{"formula": "tetragonal tantalum molybdenum nitride TaMoN", "sg": "P4/nmm", "xc": "r2SCAN+SOC", "density of states N(E) averaged over approximately E_F ± 0.2 eV [states/eV per atom]": 0.248}
{"formula": "orthorhombic magnesium yttrium oxide MgY3O", "sg": "Pmmm", "xc": "rMS-RPBEl", "density of states N(E) averaged over approximately E_F ± 0.2 eV [states/eV per atom]": 0.771}
{"formula": "Sc2AgIn", "sg": "Fm-3m", "xc": "r2SCAN", "density of states N(E) averaged over approximately E_F ± 0.2 eV [states/eV per atom]": 0.740, "mean Fermi velocity ⟨v_F⟩ [10⁵ m/s]": 2.851}
{"formula": "trigonal Ti2Hf2CN3", "sg": "P-3m1", "xc": "optB86b-vdW", "density of states N(E) averaged over approximately E_F ± 0.2 eV [states/eV per atom]": 0.311}
{"formula": "HfCuZn", "sg": "P-6m2", "xc": "LDA", "density of states N(E) averaged over approximately E_F ± 0.2 eV [states/eV per atom]": 0.593, "mean Fermi velocity ⟨v_F⟩ [10⁵ m/s]": 4.919}
{"formula": "rhombohedral NbTaCN", "sg": "R3m", "xc": "r2SCAN+SOC", "density of states N(E) averaged over approximately E_F ± 0.2 eV [states/eV per atom]": 0.268, "mean Fermi velocity ⟨v_F⟩ [10⁵ m/s]": 8.075}
{"formula": "trigonal ordered SnSSe0.5Te0.5", "sg": "P3m1", "case": "in the Zr2S2SeTe lattice", "xc": "rVV10", "density of states N(E) averaged over approximately E_F ± 0.2 eV [states/eV per atom]": 0.351}
{"formula": "tetragonal zirconium vanadium nitride ZrV3N4", "sg": "I4/mmm", "xc": "SG4", "density of states N(E) averaged over approximately E_F ± 0.2 eV [states/eV per atom]": 0.863}
{"formula": "orthorhombic intermetallic CrRu5", "sg": "Cmmm", "xc": "PBEsol", "density of states N(E) averaged over approximately E_F ± 0.2 eV [states/eV per atom]": 1.194, "arithmetic mean of the Voigt and Reuss shear moduli [GPa]": 175.3, "VRH Young's modulus [GPa]": 446.5, "Hill-averaged Poisson ratio": 0.274, "polycrystalline longitudinal sound velocity [km s⁻¹]": 6.908, "polycrystalline transverse sound velocity [km s⁻¹]": 3.856}
{"formula": "tetragonal intermetallic Ti3WAu2", "sg": "P4/mmm", "xc": "r2SCAN", "density of states N(E) averaged over approximately E_F ± 0.2 eV [states/eV per atom]": 0.852, "spin polarisation in the vicinity of the Fermi level [%]": 6.41, "polarization-averaged intraband plasma energy [eV]": 4.242, "free-carrier plasma energy in the ab plane [eV]": 4.607, "c-axis Drude plasma frequency [eV]": 3.398, "direction-averaged ρλ [10⁻¹⁶ Ω m²]": 11.04}
{"formula": "MgMoRuIr", "sg": "F-43m", "xc": "PBEsol+SOC", "density of states N(E) averaged over approximately E_F ± 0.2 eV [states/eV per atom]": 1.225}
{"formula": "orthorhombic intermetallic NiAuIn", "sg": "Imma", "case": "under uniaxial strain of +3% in the [010] direction, other dimensions fixed", "xc": "HSE06", "density of states N(E) averaged over approximately E_F ± 0.2 eV [states/eV per atom]": 0.298, "elastic strain energy [meV atom⁻¹]": 6.335, "uniaxial stress (tension positive) [GPa]": 3.647}
{"formula": "orthorhombic intermetallic AuCuAl", "sg": "Ama2", "xc": "HSE06", "density of states N(E) averaged over approximately E_F ± 0.2 eV [states/eV per atom]": 0.231}
{"formula": "AuCd-type PtNb", "xc": "r2SCAN", "density of states N(E) averaged over approximately E_F ± 0.2 eV [states/eV per atom]": 0.818, "mean Fermi velocity ⟨v_F⟩ [10⁵ m/s]": 4.229}
{"formula": "rhombohedral hafnium zinc nitride Hf2ZnN", "sg": "R-3m", "case": "-2.4% biaxial strain parallel to (0001)", "xc": "r2SCAN+D3(BJ)-ATM", "density of states N(E) averaged over approximately E_F ± 0.2 eV [states/eV per atom]": 0.371, "mean Fermi velocity ⟨v_F⟩ [10⁵ m/s]": 4.985, "elastic strain energy [meV atom⁻¹]": 17.43, "mean in-plane stress (negative in compression) [GPa]": -7.719}
{"formula": "tetragonal scandium zirconium nitride ScZrN2", "sg": "P4/mmm", "case": "uniaxially strained by -0.5% along [110]", "xc": "AM05", "density of states N(E) averaged over approximately E_F ± 0.2 eV [states/eV per atom]": 0.222, "mean Fermi velocity ⟨v_F⟩ [10⁵ m/s]": 8.726}